DFT results

α-cristobalite SiO2(101) surface with 4.9 single silanol groups/nm², reaction O-H* + SnMe4 → O-SnMe3* + CH4 (first ligand exchange), lateral cell size 1.63 nm² by HSE06-D3(BJ)//r2SCAN+rVV10 with a ωB97M-V cluster correction (remark: r2SCAN+rVV10 missed its lab check on barriers) -> E(TS) − E(adsorbed reactants) 1.32 eV, transition-state energy relative to the separated reactants 0.77 eV, reverse activation energy relative to the adsorbed products 2.26 eV, overall kinetic barrier (largest E_later − E_earlier over all pairs of states, counting desorption) 1.32 eV